With PBEsol, we obtain for zircon-type thulium vanadate (remark: 4f moments left out) a net spin moment of 0.00 μB/atom. With r2SCAN, we obtain for Pr$_2$GeAs [Cmcm] (remark: 4f moments left out) a net spin moment of 0.00 μB/atom. With r2SCAN+rVV10, we obtain for Sr$_2$AlNbO$_6$ (strontium aluminum niobate) [Fm$\bar{3}$m] a net spin moment of 0.00 μB/atom. With r2SCAN, we obtain for MnTiSe$_4$ [P$\bar{3}$m1] (remark: the magnetic order is undecided) a net spin moment of 0.50 μB/atom. Calculations on Ho$_2$MnOs$_3$ [R$\bar{3}$m] with r2SCAN (remark: 4f moments left out) yield a net spin moment of 0.52 μB/atom. With r2SCAN, we obtain for HfTiIr$_6$ [P4/mmm] a net spin moment of 0.00 μB/atom. With r2SCAN, we obtain for K$_3$Tl(TeO$_3$)$_2$ [P$\bar{3}$] a net spin moment of 0.00 μB/atom. With r2SCAN, we obtain for Ruddlesden–Popper Sr$_3$V$_2$O$_7$ (remark: the magnetic order is undecided) a net spin moment of 0.17 μB/atom.